LAK on r2SCAN geometries predicts that a Ga atom (bonded to 4 O; to 5 O without the defect; 2.22 Å from the defect) at an O vacancy (charge 0; the missing O was bonded to 3 In and 1 Ga; nearest metals In at 2.2 Å, Ga at 2.2 Å, In at 2.4 Å, In at 2.8 Å and In at 3.0 Å) in underdense amorphous InGaZnO₄ of density 5.53 g/cm³ (remark: such values missed their lab check; a learned potential made the glass) has a quadrupole coupling C_Q of ⁷¹Ga of 12.5 MHz.
HSE06 ΔSCF on r2SCAN+rVV10 geometries gives a C atom (bonded to 3 H and C) of intact adsorbed acetic acid on dehydrated amorphous SiO₂ with strained, exposed Si sites and 1.4 free OH/nm² (coverage 0.69 per nm²) (remark: its lab check passed, but had no case like this; one small patch, and a learned potential made the glass; the surface is metastable, as it has a lower form; at best metastable, as a reacted form is lower) a core-level C 1s binding energy (from the vacuum level of the adsorbate-free surface, calibrated to one measured line) of 292.47 eV.